Simulation summary

[HSE] Ag2CrGaO4 (space group C2/m), neutral O vacancy (next to 1 Ag and 3 Ga), 32-atom cell: theoretical widest gap near the Fermi level = 1.780 eV, theoretical gap between filled and empty levels = 1.780 eV, net spin moment of the cell = 0.000 μB, largest spin moment on one atom = 2.604 μB
[HSE] Ag₂SnSSe₂(010) slab (space group Cmc2₁, no. 36), 3.6 Å thin film: surface energy = 0.2 J/m²
[r2SCAN+D3(BJ)] gallium telluride (GaTe) (space group R3̄m, no. 166), 2D form, layer count 3: ionization potential = 4.9 eV [measured: GaTe (C2/m): ionisation energy = 4.95 eV]
[GW (G₀W₀@PBE)] K4Ta3BiO12 (space group Im-3m): theoretical widest gap near the Fermi level = 2.317 eV, theoretical gap between filled and empty levels = 2.317 eV
[PBEsol+SOC] Zn₃Mo₂O₉ (space group P2₁/m, no. 11), point defect Ag_Zn (site 3 of 3), 1 of 6 replaced: net spin moment of the cell = 0.994 μB, largest spin moment on one atom = 0.434 μB, largest orbital moment on one atom, in size = 0.051 μB
[vdW-DF3-opt2] La6SiP2S3 (space group C2/m), neutral Si-on-P antisite, 36-atom cell, from the pure elements (remark: doubtful: it includes the strain energy of another functional's geometry): defect formation energy = 2.1 eV
[HSE] Mg₃Sc₃Pd₂Au, film, in (101̄0) orientation,, ~12 Å thick, indexed on the ordered crystal's axes, outermost Mg replaced by Cd: theoretical band gap = 0.0 eV
[PET-OMat-S (machine-learned potential)] HfW₂TiO₈ (space group Immm, no. 71) (remark: doubtful: it relaxed to a cell whose proportions differ from the given one's by over 8%; without LO-TO splitting): top optical phonon = 750 cm⁻¹
[HSE] Cd₃Hg₂Zn₃S₈ (space group P3m1, no. 156): lattice constant a = 4.037 Å, lattice constant c = 26.63 Å
[TM] ZrTiI₄ (space group Cm, no. 8), 2D form, layer count 2 (remark: doubtful): ionization potential = 4.1 eV
[HSE] Ir₂Zn₂B (space group P4/mbm, no. 127): density of states within about 0.4 eV of the Fermi level = 0.262 states/eV per atom
[GGA-PBEsol] Ru₃IrNiAl₅ (space group P4mm, no. 99): lattice constant a = 2.973 Å, lattice constant c = 14.64 Å
[SevenNet-0 (machine-learned potential)] TiNi₉Zn₂ (space group P4/mmm, no. 123), point defect V_Ni⁰ (site 2 of 4), 48-atom host supercell, chemical potentials taken from the elemental phases: defect formation energy = 1.2 eV
[GGA-PBEsol] TaSiP (space group P4/nmm), (100) surface, 6.8 Å film: work function = 4.7 eV
[MACE-MPA-0 (machine-learned potential)] Nb₁₀C₇(010) slab (space group C2/m, no. 12), 15.5 Å thin film: surface energy = 2.2 J/m²
[r2SCAN+SOC] Ca₃Ru₄Ga₄ (space group I4̄3m, no. 217), point defect Ca_Ru⁰, cell size N_atoms = 33: density of states within about 0.4 eV of the Fermi level = 0.589 states/eV per atom
[GGA-PBEsol] Pt₅Au (space group P4/mmm, no. 123), point defect Al_Pt (site 3 of 3), 1 of 20 replaced: density of states within about 0.4 eV of the Fermi level = 1.145 states/eV per atom
[HSE] Pt3Ag4 (space group R3), neutral Pt-on-Ag antisite (site 1 of 2), 28-atom cell: density of states within about 0.4 eV of the Fermi level = 0.445 states/eV per atom
[r2SCAN+SOC] HfZr₂TaN₄ (space group P6̄m2, no. 187): density of states within about 0.4 eV of the Fermi level = 0.311 states/eV per atom
[HSE] Ti₄ZnGeC₂(112̄0) slab (space group P6̄m2, no. 187), 6.1 Å thin film (remark: doubtful: it includes the strain energy of another functional's geometry): surface energy = 2.5 J/m²
[PET-OMAD-S (machine-learned potential)] RhZnSn (space group F4̄3m, no. 216) (remark: without LO-TO splitting): top optical phonon = 192 cm⁻¹
[r²SCAN] bcc chromium(311) slab, 3.8 Å thin film (remark: doubtful): net moment = 0.5 μB per atom
[GGA-PBEsol] ScHf₃Pt₂ (space group Pmc2₁, no. 26): volume = 20 Å³ per atom
[r²SCAN] In₃GaS₆ (space group P1, no. 1): mean distance from In to its 4 nearest neighbours = 2.483 Å
[SevenNet-l3i5 (machine-learned potential)] Ru3PtGa4 (space group R-3m): shear modulus (Hill average) = 24.70 GPa, Young's modulus (Hill average) = 71.09 GPa, elastic constant C11 = 227.1 GPa, elastic constant C12 = 184.8 GPa, elastic constant C13 = 175.1 GPa, elastic constant C33 = 227.1 GPa
[r²SCAN] InAl₈ (space group I4/mmm, no. 139), point defect In_Al⁰ (next to 11 Al and 1 In), 27-atom supercell, Al-rich conditions: defect formation energy = 0.0 eV
[PET-OMat-S (machine-learned potential)] Sc₆NiGa₂ (space group P6̄2m, no. 189), point defect V_Sc⁰ (13-fold site), 27-atom host supercell, chemical potentials taken from the elemental phases: defect formation energy = 1.9 eV
[HSE] Ga₂Ti₂O₇ (space group P2₁/c, no. 14), point defect Zn_Ga, 1 of 8 replaced: theoretical widest gap near the Fermi level = 2.625 eV, theoretical gap between filled and empty levels = 2.149 eV, net spin moment of the cell = 1 μB, largest spin moment on one atom = 0.745 μB
[GGA-PBEsol] SrAu₂In (space group P6₃/mmc, no. 194): bulk modulus = 60 GPa
[GGA-PBEsol] Pt₂S₃Se, point defect Te_S (site 1 of 3) in a sheet, x_Te = 8.33% (remark: doubtful): electron affinity = 4.4 eV
[TM] Pt₄Cu₃ (space group I4/mmm, no. 139): density of states within about 0.4 eV of the Fermi level = 0.944 states/eV per atom
[HSE] CsScCdBr₆ (space group P312, no. 149) (remark: doubtful: it includes the strain energy of another functional's geometry): energy of formation = -1.7 eV per atom